Computed values

At the DFT-r2SCAN level, an O atom (bonded to 3 Ga; 3.08 Å from the defect) at an O vacancy (charge +2; the missing O was bonded to 1 In, 1 Ga and 1 Zn; nearest metals In at 1.7 Å, Zn at 2.1 Å, Zn at 3.0 Å, Ga at 3.1 Å and Ga at 3.4 Å) in InGaZnO4 in the amorphous phase (remark: such values missed their lab check; a learned potential made the glass; includes a lasting rearrangement of the glass) shows an oxygen-17 quadrupolar coupling C_Q of 5.62 MHz and an EFG asymmetry parameter η of 0.20.